Simulation summary

Formula, Case, Theory, Remark, Result
non-crystalline HfO₂ with 6.7 surface OH groups per square nanometer, "reaction O-H* + SiPh(OMe)3 → O-SiPh(OMe)2* + MeOH (SiPh(OMe)3 = trimethoxy(phenyl)silane), 1.19 nm² cell, gas at 10 Pa", transition-state theory on HSE06-D3(BJ)//r2SCAN+rVV10, not checked against measurements; one patch of a glass that a learned potential made, Arrhenius activation energy of desorption of the gaseous product (250 °C) 0.51 eV; log10 of the rate constant of desorption of the gaseous product in s⁻¹ (250 °C) 11.5
non-crystalline SiO₂ with 4.1 surface OH groups per square nanometer, "reaction OH* + toluidine → C7H8N* + H2O (toluidine = p-toluidine), 1.45 nm² cell, gas at 10 Pa", transition-state theory on r2SCAN+rVV10, not checked against measurements; one patch of a glass that a learned potential made; the slab has a lower form, Arrhenius activation energy of desorption of the gaseous product (250 °C) 0.43 eV; log10 of the prefactor of desorption of the gaseous product in s⁻¹ (250 °C) 15.6; log10 of the rate constant of desorption of the gaseous product in s⁻¹ (250 °C) 11.5
amorphous TiO2 with 4.1 OH per nm², "reaction C2H3O2* + H2 → AcOH + H* at a full inhibitor layer of acetic acid (bound by AcOH + OH* → C2H3O2* + H2O; 4.1 per nm²), 1.46 nm² cell, gas at 10 Pa", transition-state theory on rev-vdW-DF2//r2SCAN+rVV10, r2SCAN+rVV10 missed its lab check on layers' densities and losses; one patch of a glass that a learned potential made, Arrhenius activation energy of desorption of the gaseous product (250 °C) 0.97 eV; log10 of the rate constant of desorption of the gaseous product in s⁻¹ (250 °C) 8.8
hydroxylated hexagonal La₂O₃(0001) (10.0 OH/nm²), "reaction O-H* + SiMe3(NMe2) → O-SiMe3* + HNMe2 (SiMe3(NMe2) = (dimethylamino)trimethylsilane), 1.20 nm² cell, gas at 10 Pa", transition-state theory on r2SCAN+rVV10, "not checked against measurements; the slab has a lower form; the surface has many forms, and lower ones may exist", Arrhenius activation energy of desorption of the gaseous product (250 °C) 0.55 eV; log10 of the prefactor of desorption of the gaseous product in s⁻¹ (250 °C) 16.3; log10 of the rate constant of desorption of the gaseous product in s⁻¹ (250 °C) 10.9
non-crystalline Al₂O₃ with 7.2 surface OH groups per square nanometer, "reaction Ru(chd)(CO)3 → Ru(chd)(CO)2* + CO (Ru(chd)(CO)3 = tricarbonyl(1,3-cyclohexadiene)ruthenium), 1.11 nm² cell, gas at 10 Pa", transition-state theory on rev-vdW-DF2//r2SCAN+rVV10, not checked against measurements; one patch of a glass that a learned potential made; other bonds change too; the slab has a lower form, Arrhenius activation energy of desorption of the gaseous product (250 °C) 0.13 eV; log10 of the rate constant of desorption of the gaseous product in s⁻¹ (250 °C) 12.9
non-crystalline Ta₂O₅ with 4.7 surface OH groups per square nanometer, "reaction [C2H5O]* + HfCl4 → Cl* + [C2H5O]HfCl3 at a full inhibitor layer of ethanol (bound by EtOH + OH* → C2H5O* + H2O; 4.7 per nm²), 1.27 nm² cell, gas at 10 Pa", transition-state theory on HSE06-D3(BJ)//r2SCAN+rVV10, not checked against measurements; in the adsorbed product the ligand only bridges to the surface; one patch of a glass that a learned potential made; the slab has a lower form; with estimated vibrations, Arrhenius activation energy of desorption of the gaseous product (250 °C) 1.29 eV; log10 of the rate constant of desorption of the gaseous product in s⁻¹ (250 °C) 6.9
"NH₂/NH-terminated amorphous Si₃N₄ (4.3 NH₂/nm², 4.3 NH/nm²)", "reaction N-H* + WOCl4 → N-WOCl3* + HCl, 1.16 nm² cell, gas at 10 Pa", transition-state theory on rev-vdW-DF2//r2SCAN+rVV10, not checked against measurements; its edge-sharing tetrahedra may be unusually reactive; one patch of a glass that a learned potential made; the slab has a lower form, Arrhenius activation energy of desorption of the gaseous product (250 °C) 0.20 eV; log10 of the rate constant of desorption of the gaseous product in s⁻¹ (250 °C) 12.6
"Si0.5Ge0.5(100), with OH on each dimer's Si and H on its Ge, on alternate sides of the row", "reaction OH* + BuSH → SBu* + H2O (BuSH = butanethiol), 1.22 nm² cell, gas at 10 Pa", transition-state theory on rev-vdW-DF2//r2SCAN+rVV10, not checked against measurements; one random arrangement of the alloy; with estimated vibrations, Arrhenius activation energy of desorption of the gaseous product (250 °C) 0.37 eV; log10 of the rate constant of desorption of the gaseous product in s⁻¹ (250 °C) 13.0
"Cu₂O(100) surface bearing 5.6 bridging OH groups per nm², representing the native oxide of copper", "reaction O-H* + SiMe3(NMe2) → O-SiMe3* + HNMe2 (SiMe3(NMe2) = (dimethylamino)trimethylsilane), 1.43 nm² cell, gas at 10 Pa", transition-state theory on r2SCAN+rVV10, not checked against measurements, Arrhenius activation energy of desorption of the gaseous product (250 °C) 0.60 eV; log10 of the prefactor of desorption of the gaseous product in s⁻¹ (250 °C) 16.8; log10 of the rate constant of desorption of the gaseous product in s⁻¹ (250 °C) 11.0
bare Ru(0001), "reaction CH3O3S* + H2 → MeSO3H + H* at a full inhibitor layer of methanesulfonic acid (bound by MeSO3H → CH3SO3* + ½ H2; 5.7 per nm²), 1.57 nm² cell, gas at 10 Pa", transition-state theory on optB88-vdW//r2SCAN+rVV10, r2SCAN+rVV10 missed its lab check on layers' densities and losses; the reference surface relaxed to a lower form, Arrhenius activation energy of desorption of the gaseous product (250 °C) 1.07 eV; log10 of the rate constant of desorption of the gaseous product in s⁻¹ (250 °C) 8.4
bare (001) face of TiSi₂ in the C54 structure (Strukturbericht notation), "reaction [C4H7O]* + Ru(tmm)(CO)3 → [C4H7O]Ru(tmm)(CO)2* + CO (Ru(tmm)(CO)3 = tricarbonyl(trimethylenemethane)ruthenium) at a full inhibitor layer of butanal (bound by butanal → C4H7O* + H*; 3.8 per nm²), 1.57 nm² cell, gas at 10 Pa", transition-state theory on rev-vdW-DF2//r2SCAN+rVV10, not checked against measurements; the slab has a lower form; with estimated vibrations, Arrhenius activation energy of desorption of the gaseous product (250 °C) 0.88 eV; log10 of the rate constant of desorption of the gaseous product in s⁻¹ (250 °C) 7.2
hydroxylated monoclinic ZrO₂ (1̄11) surface with a bridging OH density of 4.5 nm⁻², "reaction O-H* + Hf(MeCp)2Me(OMe) → O-Hf(MeCp)2Me* + MeOH (Hf(MeCp)2Me(OMe) = methoxo(methyl)bis(methylcyclopentadienyl)hafnium), 1.33 nm² cell, gas at 10 Pa", transition-state theory on HSE06-D3(BJ)//r2SCAN+rVV10, not checked against measurements, Arrhenius activation energy of desorption of the gaseous product (250 °C) 0.60 eV; log10 of the rate constant of desorption of the gaseous product in s⁻¹ (250 °C) 11.4
clean copper (111) surface, "reaction C6H6N* + H2 → aniline + H* at a full inhibitor layer of aniline (bound by aniline → C6H6N* + ½ H2; 5.4 per nm²), 1.48 nm² cell, gas at 10 Pa", transition-state theory on optB88-vdW//r2SCAN+rVV10, r2SCAN+rVV10 missed its lab check on layers' densities and losses, Arrhenius activation energy of desorption of the gaseous product (250 °C) 0.82 eV; log10 of the rate constant of desorption of the gaseous product in s⁻¹ (250 °C) 10.6
clean TiN(100), "reaction [C2H5O]* + Mo(PhEt)2 → [C2H5O]Mo(PhEt)* + PhEt (Mo(PhEt)2 = bis(ethylbenzene)molybdenum) at a full inhibitor layer of ethanol (bound by EtOH → C2H5O* + ½ H2; 6.7 per nm²), less one molecule per cell,, 1.78 nm² cell, gas at 10 Pa", transition-state theory on r2SCAN+rVV10, not checked against measurements; the separated products may be too high; with estimated vibrations, Arrhenius activation energy of desorption of the gaseous product (250 °C) 0.46 eV; log10 of the prefactor of desorption of the gaseous product in s⁻¹ (250 °C) 16.2; log10 of the rate constant of desorption of the gaseous product in s⁻¹ (250 °C) 11.8
amorphous MoO3 with 4.1 OH per nm² (a model of molybdenum's native oxide), "reaction O-H* + HfI4 → O-HfI3* + HI, 1.46 nm² cell, gas at 10 Pa", transition-state theory on r2SCAN+rVV10, not checked against measurements; a structure isn't fully relaxed; one patch of a glass that a learned potential made, Arrhenius activation energy of desorption of the gaseous product (250 °C) 0.38 eV; log10 of the prefactor of desorption of the gaseous product in s⁻¹ (250 °C) 15.2; log10 of the rate constant of desorption of the gaseous product in s⁻¹ (250 °C) 11.5
dimerized Si(100)-(2×1) surface saturated with one H atom per dimer atom, "reaction Si-H* + Hacac → Si-acac* + H2 (Hacac = acetylacetone (enol)), 1.18 nm² cell, gas at 10 Pa", transition-state theory on optB88-vdW//r2SCAN+rVV10, not checked against measurements, Arrhenius activation energy of desorption of the gaseous product (250 °C) 0.01 eV; log10 of the rate constant of desorption of the gaseous product in s⁻¹ (250 °C) 12.3